First-principles data

C2HPN2 (space group Cm) | r²SCAN+D4 | volume per atom 17.3 Å³ per atom
trigonal Be18Al2SiC11 (space group P3m1) | r2SCAN | modulus of volume elasticity 196 GPa | shear modulus 194 GPa | E-modulus 438 GPa
monoclinic TaWSeS3 (space group Pm) | r²SCAN+rVV10 | crystal density 7.70 g/cm³ | energy relative to competing phases 11 meV atom⁻¹ | atomisation energy per atom 5.76 eV per atom | total density of states (TDOS) at EF 0.34 per eV per atom
trigonal Ra2SrBi2 (space group P-3m1) | HSE06 | theoretical minimum vertical gap between the valence and conduction bands 0.35 eV
orthorhombic Cs4EuMgTe4 (space group I222) | PBE | crystal density 4.06 g/cm³ | energy relative to competing phases -22 meV atom⁻¹ | atomisation energy per atom 2.76 eV per atom
trigonal Li2MgRuH6 (space group P-31m) | HSE06 | theoretical minimum vertical gap between the valence and conduction bands 3.87 eV
monoclinic NdNbO4 (neodymium niobate) (space group C2/c) | r2SCAN (remark: 4f moments left out) | net magnetic moment μ 0.00 Bohr magnetons per atom
triclinic LiBe2(BO3)F2 (space group P1) | r²SCAN+rVV10 | volume per atom 9.4 Å³ per atom
cubic K2NiPtF6 (space group Fm-3m) | PBE | volume per atom 15.1 Å³ per atom
orthorhombic Ta5VS4 (space group Aem2) | r²SCAN+rVV10 | net magnetic moment μ 0.00 Bohr magnetons per atom
triclinic Li4Fe5MoO10 (space group P1) | r2SCAN | maximum local magnetic moment 3.69 μ_B | μ0M 0.00 T
trigonal Pb3Mg3(TeO6)(PO4)2 (space group P321) | DD-r²SCANH with spin-orbit coupling | theoretical E_gap 5.75 eV; vs observed: band gap = 4.96 eV (trigonal)
trigonal Rb2Sr2Ir2O9 (space group P-3m1) | r2SCAN | crystal density 6.69 g/cm³ | energy relative to competing phases 7 meV atom⁻¹ | atomisation energy per atom 4.67 eV per atom
tetragonal ReCl4 (rhenium tetrachloride) (space group I4/mmm) | r²SCAN+rVV10 | enthalpy of formation -0.62 eV per atom
monoclinic MgMnO2 (space group C2/c) | a study of an altermagnet's splitting in HSE06 (with PBE+U's k-mesh correction) | average altermagnetic spin splitting (HSE06) 0.052 eV
monoclinic Ca2CrWO6 (space group P21/c) | r²SCAN+U+rVV10 | enthalpy of formation -2.81 eV per atom